First-principles data

Heusler MgNi$_{2}$Sn; r2SCAN; bulk modulus: 130 GPa
monoclinic SrMg$_{3}$Sn$_{2}$ (C2/m); r2SCAN; bare conduction-electron plasma energy E$_{p}$: 2.18 eV; lowest principal unscreened plasma frequency: 1.49 eV; energy of the lowest-lying plasmon: 11.54 eV; total solar absorptance of an opaque surface: 47 %; luminous transmittance of a 10 nm thick film: 17 %; hyperbolic spectral bandwidth Δ(ħω): 0.00 eV
pyrite-type PdSe$_{2}$; r2SCAN; real part of the dielectric function at 633 nm: 2.4; ε″(633 nm): 10
tetragonal CsCaHF$_{2}$ (P4/mmm); r2SCAN shifted to the HSE06 gap; static refractive index n(0): 1.59; ε$_{∞}$: 2.53; refractive index n (λ = 589 nm): 1.61; static electronic birefringence: 0.003; birefringence (λ = 589 nm): 0.003; Abbe number: 45